First-principles data

lanthanum silicide (LaSi2) (P6/mmm)
functional: r2SCAN meta-GGA
density ρ: 4.97 g/cm³
density of states at the Fermi level: 0.716 per eV per atom
experiment: LaSi2 (tetragonal, ThSi2 type, I41/amd): density 5 g/cm³

potassium scandium oxide (KScO2) (R-3m)
functional: r2SCAN meta-GGA
V/N: 14 Å³ per atom

Zn2GeSe4 (P-42m)
functional: DD-RSH-CAM with spin-orbit coupling
calculated energy by which the lowest direct gap exceeds the band gap with the DD-RSH-CAM functional: 0.00 eV

WOSBr (C2)
functional: HSE06 hybrid DFT
calculated minimum vertical gap between the valence and conduction bands: 1.71 eV